compound & symmetry & theory & remark & result \\
\hline
Ti2Cr4Ga3C3 & C2/c & r²SCAN & - & per-atom electron population of the occupied Ti(3d) states 2.8; occupied Ti 3d band centre relative to E$_{F}$ -2.84 eV; per-atom electron population of the occupied Cr(3d) states 5.0; occupied Cr 3d band centre relative to E$_{F}$ -2.72 eV; per-atom electron population of the occupied Ga(4s) states 1.1; occupied Ga 4s band centre relative to E$_{F}$ -6.78 eV \\
Sr$_{4}$CaNb$_{3}$O$_{12}$ & Im$\bar{3}$m & r²SCAN & - & unscreened Drude plasma frequency ħω_p 2.13 eV; position of the lowest plasmon resonance 1.03 eV; width of the transparency window above the plasmon 3.26 eV; solar absorptance of an opaque sample 81 %; daylight transmittance of a 10 nm film 97 %; mean ε2 over 800–2500 nm (interband only, no Drude term) 0.10 \\
VIr$_{4}$Ga$_{3}$ & I4/mmm & r²SCAN & - & ρ × λ (worst axis) 48.1 ×10⁻¹⁶ Ω m²; transport spin polarisation -18 % \\
triclinic Br$_{8}$H$_{2}$TlU & P-1, No. 2 & r²SCAN+rVV10 shifted to the HSE06 gap & - & refractive index in the long-wavelength limit 1.92; electronic dielectric constant 3.68; real part of the complex refractive index at 589 nm 2.00; static electronic birefringence 0.084; refractive-index anisotropy at 589 nm 0.095; direct optical absorption onset E$_{onset}$ at 1 μm⁻¹ 3.16 eV \\
C$_{14}$H$_{13}$NOS & P2$_{1}$ & r²SCAN+rVV10 shifted to the HSE06 gap & - & refractive index in the long-wavelength limit 1.80; electronic dielectric constant 3.25; real part of the complex refractive index at 589 nm 1.84; static electronic birefringence 0.077; refractive-index anisotropy at 589 nm 0.085; Abbe number V$_{d}$ 28 \\
YMgAg$_{4}$Al$_{2}$ & R$\bar{3}$m & r²SCAN & - & average partial charge on yttrium by Bader partitioning 1.69 e; average partial charge on magnesium by Bader partitioning 1.59 e; average partial charge on silver by Bader partitioning -1.21 e; average partial charge on aluminum by Bader partitioning 0.77 e \\
TaMnFe$_{2}$C & P4/mmm & r²SCAN & - & Ta 5d projected DOS at the Fermi level (states/eV per Ta atom) 0.30; Mn 3d projected DOS at the Fermi level (states/eV per Mn atom) 0.74; Fe 3d projected DOS at the Fermi level (states/eV per Fe atom) 0.40; C 2p projected DOS at the Fermi level (states/eV per C atom) 0.050 \\
UZr$_{4}$N$_{5}$ & I4/m & r²SCAN & - & U 6d projected DOS at the Fermi level (states/eV per U atom) 0.12; U 5f projected DOS at the Fermi level (states/eV per U atom) 1.79; Zr 4d projected DOS at the Fermi level (states/eV per Zr atom) 0.42; N 2p projected DOS at the Fermi level (states/eV per N atom) 0.050 \\
RbNaTe$_{5}$ & Cm & r²SCAN+rVV10 & - & average electron effective mass 0.16 m₀ \\
V$_{2}$CuAl & I4/mmm & r²SCAN & - & magnitude of e²qQ/h at the Cu site 26.9 MHz; highest-frequency Cu NQR line 13.4 MHz; aluminum electric field gradient (V$_{zz}$) -2.40 ×10²¹ V/m²; quadrupole asymmetry parameter for aluminum 0.00; magnitude of e²qQ/h at the Al site 8.51 MHz; highest-frequency Al NQR line 2.55 MHz \\
Tl$_{3}$La$_{2}$NdTe$_{6}$ & C2/m & r²SCAN+rVV10 & 4f levels left out & theoretical band gap E$_{g}$ 1.04 eV \\
Na$_{3}$Ce$_{3}$PuS$_{8}$ & R$\bar{3}$m & r²SCAN+rVV10 & - & net spin moment 0.47 μB per atom \\
Ag$_{2}$Zn$_{3}$Al & C2/c & r²SCAN & - & real part of the dielectric function at 633 nm -27; imaginary permittivity ε″ at 633 nm 19 \\
ordered Pt$_{3}$In$_{0.5}$Ga$_{0.5}$ & P4/mmm & r²SCAN & - & average atomic basin volume of platinum from Bader analysis 16.9 Å^3; average atomic basin volume of indium from Bader analysis 12.7 Å^3; average atomic basin volume of gallium from Bader analysis 10.3 Å^3 \\
Rb$_{2}$Hg$_{2}$SnBr$_{8}$ & C2/m & r²SCAN+rVV10 & - & volume per atom 33.4 A^3/atom \\
YAu$_{2}$Si$_{2}$ & P4/nmm & r²SCAN & - & density ρ 9.64 g/cc \\